Calculated properties

- SiO2(101) (α-cristobalite, 4.9 single silanols/nm²), reaction La-O-H* + TiCl4 → La-O-TiCl3* + HCl (next cycle's ligand exchange; following O-H* + LaCp3 → O-La(C5H5)2* + CpH and then O-La(C5H5)2* + H2O → O-La(C5H5)(OH)* + CpH and then O-La(C5H5)(OH)* + H2O → O-La(OH)2* + CpH; the grafted La is bonded to two O and two OH of the surface), periodic cell with a 1.63 nm² cross section: r2SCAN+rVV10 (remark: the starting surface has a lower form) new Ti-O bond length in the product 1.67 Å